Computed values

When BaSrPdAg [F-43m] is calculated with r2SCAN+rVV10, the magnetization M is 0.00 μ_B/atom.
When CaNi4In [F-43m] is calculated with r²SCAN, the magnetization M is 0.10 μ_B/atom.
When La4Bi [I4/m] is calculated with r2SCAN+rVV10, the magnetization M is 0.00 μ_B/atom.
When cubic perovskite CsHgCl3 is calculated with r2SCAN+rVV10, the magnetization M is 0.00 μ_B/atom.
When BaMn2Al9 [P6/mmm] is calculated with r²SCAN, the magnetization M is 0.32 μ_B/atom.
We ran r²SCAN on La2RhSi2 [C2/m] and found that its magnetization M is 0.00 μ_B/atom.
We ran r²SCAN on CaPdSb [F-43m] and found that its magnetization M is 0.00 μ_B/atom.
When LaRhSi2 [Cmcm] is calculated with r2SCAN+rVV10, the magnetization M is 0.00 μ_B/atom.
When Y2CdSe4 [P2/c] is calculated with r2SCAN+rVV10, the magnetization M is 0.00 μ_B/atom.
When KMn2O4 [C2/m] is calculated with r2SCAN+U, the magnetization M is 1.00 μ_B/atom.
When SrZnF4 [I41/a] is calculated with r²SCAN, the magnetization M is 0.00 μ_B/atom.
We ran r²SCAN on Nd3Ag4Si4 [Immm] (remark: 4f moments left out) and found that its magnetization M is 0.00 μ_B/atom.
When Tl2CdCl4 [Fd-3m] is calculated with r2SCAN+rVV10, the magnetization M is 0.00 μ_B/atom.
We ran r²SCAN on CaFe2Si2 [I4/mmm] and found that its magnetization M is 0.00 μ_B/atom.
We ran r²SCAN on Y3Al4C5 [P3m1] and found that its magnetization M is 0.00 μ_B/atom.
We ran r2SCAN+rVV10 on BaZr2TeSe3 [I4/mmm] and found that its magnetization M is 0.00 μ_B/atom.
We ran r2SCAN+rVV10 on YInSe2 [R-3m] and found that its magnetization M is 0.00 μ_B/atom.
We ran r²SCAN on NaNb3O3 [Pm-3m] and found that its magnetization M is 0.00 μ_B/atom.
We ran r²SCAN on rubidium hexafluorobismuthate (RbBiF6) [R-3] and found that its magnetization M is 0.00 μ_B/atom.
When thorium diarsenide (ThAs2) [Pnma] is calculated with r2SCAN+rVV10, the magnetization M is 0.00 μ_B/atom.
When CsNaTiO3 [Cmcm] is calculated with r²SCAN, the magnetization M is 0.00 μ_B/atom.
We ran r²SCAN on TiBH [R-3m] and found that its magnetization M is 0.00 μ_B/atom.
When LaCuO2 [P63/mmc] is calculated with r²SCAN, the magnetization M is 0.00 μ_B/atom.
When magnesium scandium selenide spinel is calculated with r²SCAN, the magnetization M is 0.00 μ_B/atom.